According to DFT (r2SCAN), an O atom (bonded to 2 In, 1 Ga and 1 Zn; 3.74 Å from the defect) at interstitial H (charge +1; as a hydroxyl; nearest metals In at 2.5 Å, In at 2.7 Å, In at 2.7 Å, Ga at 2.7 Å and Ga at 2.8 Å) in amorphous InGaZnO4 (remark: such values missed their lab check; a learned potential made the glass) has a ¹⁷O QCC (C_Q) of 1.79 MHz and an EFG asymmetry parameter η of 0.43.